r²SCAN gives Ba₂BiCuO₆ (I4/mmm) a field gradient Vzz (Ba) of 0.64 ×10²¹ V/m², a field gradient's asymmetry (Ba) of 0.00, a quadrupole coupling size (Ba) of 3.66 MHz, a highest NQR line (Ba) of 1.83 MHz, a field gradient Vzz (Bi) of -44.8 ×10²¹ V/m² and a field gradient's asymmetry (Bi) of 0.00.

r²SCAN predicts that ZrPt₆Ga (P4/mmm) has a shear modulus of 83.1 GPa, a Young's modulus of 223 GPa, a Poisson ratio of 0.34, a density of 17.7 g/cm³, a hydrostatic bulk modulus of 237 GPa and a universal anisotropy index of 0.33.

r²SCAN predicts that Ba₄InO (I4₁/a) has a states at the Fermi level of 0.65 per eV per atom.

r2SCAN + SOC gives Fe₃RhPt₄ (Pmma) a magnetic anisotropy constant of 4.99 MJ/m³, a magnetic anisotropy energy of 1.2 meV per magnetic atom, a magnetic anisotropy field of 10 T, a magnetic hardness parameter of 2.09, a bound on the energy product of 287 kJ/m³ and a spin magnetisation of 1.20 T.

r²SCAN predicts that EuY2F8 (Cm) has a nearest neighbours (Y–F) of 2.23 Å and a nearest neighbours (Eu–F) of 2.55 Å.

r²SCAN predicts that Nb₂W₃Mo₂ (C2/m) has a nearest neighbours (Mo–Mo) of 2.72 Å, a nearest neighbours (W–Mo) of 2.75 Å, a nearest neighbours (W–W) of 2.75 Å and a nearest neighbours (Nb–W) of 2.77 Å.

r2SCAN+rVV10 gives GaSAt (P2₁/c) a mean Bader charge (Ga) of 1.15 e, a mean Bader charge (S) of -0.88 e and a mean Bader charge (At) of -0.28 e.

r²SCAN gives Ba₂PdTaO₆ (Fm3̄m) a wavelength (dip in reflectance) of 420 nm and a reflectance (dip in reflectance) of 13 %.

r²SCAN predicts that Ca₃(PO₄)₂ (R3̄m) has a distance to the next valence band of 0.00 eV.

r2SCAN+U+rVV10 gives Mg₂VBr₆ (C2/m) a mean Bader charge (Mg) of 1.71 e, a mean Bader charge (V) of 1.35 e and a mean Bader charge (Br) of -0.79 e.

r2SCAN+rVV10 predicts that La4PSe3 (I4/mmm) has a resistivity times mean free path along worst axis of 21.1 ×10⁻¹⁶ Ω m².

r2SCAN+rVV10 predicts that CsTlCeCl6 (P-31c) has an energy above hull of 73 meV/atom, a cohesive energy of 3.78 eV/atom, a density of 3.41 g/cm³ and a formation energy with spin-orbit coupling of -2.057 eV/atom.

r²SCAN predicts that CaY₂InO (P4/mmm) has a unscreened plasma energy of free electrons of 2.97 eV, a least unscreened plasma energy over polarisations of 2.41 eV, a lowest plasmon of 0.69 eV, a width of clear window above plasmon of 0.12 eV, a sunlight absorbed by an opaque piece of 50 % and a daylight through a 10 nm film of 25 %.

r²SCAN gives Ni₅AlSb (P4/mmm) an interband ε2 (0.5 eV) of 35, an interband ε2 (0.75 eV) of 69, an interband ε2 (1 eV) of 90, an interband ε2 (1.25 eV) of 62, an interband ε2 (1.5 eV) of 42 and an interband ε2 (2 eV) of 20.

HSE06 predicts that TaHPo2 (R3m) has a calculated band gap of 1.38 eV.

r2SCAN + SOC predicts that C₁₇H₁₁Cl₂N₃O (P1̄) has a valence spin splitting of 0.00 meV, a valence spin splitting coefficient α of 0.00 eV Å, a conduction spin splitting of 0.00 meV and a conduction spin splitting coefficient α of 0.00 eV Å.

r²SCAN predicts that ScTi₂Al₃ (Imma) has a log moment slope with log volume of 1.66 and a hydrostatic bulk modulus of 101 GPa.

r²SCAN gives Ti₃V₂Ga₆ (Pmmn) a mean Bader charge (Ti) of 1.21 e, a mean Bader charge (V) of 0.55 e and a mean Bader charge (Ga) of -0.79 e.

r2SCAN+rVV10 gives Cs₂CeBi₂S₆ (C2/m) an energy above hull of 9 meV/atom, a cohesive energy of 3.92 eV/atom, a density of 4.76 g/cm³ and a formation energy with spin-orbit coupling of -1.179 eV/atom.

r²SCAN predicts that the 151Eu Mössbauer spectrum of NaEuCu₂F₈ (I422) has an isomer shift against EuF3 (Eu) of 1.4 mm/s.

r²SCAN gives MgAu₆Zn₅ (Cmmm) an electrons per atom (filled shells, Au 5d) of 9.8, a band centre from the Fermi level (filled shells, Au 5d) of -5.14 eV, an electrons per atom (filled shells, Zn 3d) of 10 and a band centre from the Fermi level (filled shells, Zn 3d) of -7.90 eV.

r²SCAN gives CuNi2S4 (Fd-3m) an elastic constant (C11) of 149 GPa, an elastic constant (C12) of 91.0 GPa and an elastic constant (C44) of 53.1 GPa.

r²SCAN gives MgZr2Zn6 (P6/mmm) an interband ε2 (0.5 eV) of 68, an interband ε2 (0.75 eV) of 40, an interband ε2 (1 eV) of 37, an interband ε2 (1.25 eV) of 32, an interband ε2 (1.5 eV) of 25 and an interband ε2 (2 eV) of 19.

r2SCAN+U predicts that BaCaCoF₆ (P3̄1c) has an energy of formation of -3.54 eV/atom.